Calculated properties

LAK on r2SCAN geometries predicts that an H atom (of a hydroxyl; nearest O at 0.981 and 2.16 Å; its O has Ga at 1.97 Å (which has 4 O), In at 2.14 Å (5 O), Zn at 2.47 Å (4 O)) at interstitial H (charge +1; as a hydroxyl; nearest metals Ga at 2.4 Å, In at 2.7 Å, Zn at 2.9 Å, In at 2.9 Å and Zn at 3.2 Å) in a-InGaZnO$_{4}$ (low density, 4.75 g/cc) (remark: such values missed their lab check, which had only other elements; a learned potential made the glass) has a ²H quadrupole coupling constant C_Q of 0.249 MHz and an EFG tensor asymmetry of 0.09. r²SCAN gives an H atom (of a hydroxyl; nearest O at 0.972 and 2.95 Å; its O has Zn at 2.17 Å (which has 5 O), In at 2.28 Å (6 O), In at 2.30 Å (6 O)) at interstitial H (charge -1; as a hydroxyl; nearest metals In at 2.3 Å, In at 2.7 Å, Zn at 2.8 Å, In at 2.8 Å and Zn at 3.0 Å) in amorphous In-Zn oxide (In:Zn = 1:1) (remark: such values missed their lab check, which had only other elements; a learned potential made the glass; it may ionize in a larger cell; metals trap two of the electrons, and in HSE06 such forms are almost never as stable as charge +1; includes a lasting rearrangement of the glass) a ²H quadrupole coupling constant C_Q of 0.292 MHz and an EFG tensor asymmetry of 0.03. r²SCAN predicts that an H atom (neighbours Ga at 1.55 Å (which has 3 O), Ga at 1.93 Å (4 O); nearest O at 2.42 and 2.47 Å) at an O vacancy holding one H (charge -1; as H on metal; the missing O was bonded to 3 Ga; nearest metals Ga at 1.3 Å, Ga at 1.6 Å, Ga at 2.6 Å, Ga at 3.5 Å and Ga at 3.5 Å) in amorphous form of Ga$_{2}$O$_{3}$ (remark: such values missed their lab check, which had only other elements; a learned potential made the glass; metals trap two of the electrons, and in HSE06 such forms are almost never as stable as charge +1) has a ²H quadrupole coupling constant C_Q of 0.101 MHz and an EFG tensor asymmetry of 0.03.